crystal & space group & method & remark & ΔE_f [eV/atom] & expt. \\
\hline
CaPb2Zr3O9 & Amm2 & DFT-PBEsol & - & -2.81 & - \\
TaTiSi4 & Amm2 & DFT (LDA) & doubtful: it includes the strain energy of another functional's geometry & -0.51 & - \\
B4 ZnO & - & DFT-PBEsol & - & -1.49 & formation enthalpy = -348 kJ/mol (zincite, 298 K) \\
NaCuClI & P4/mmm & DFT-PBEsol & - & -0.89 & - \\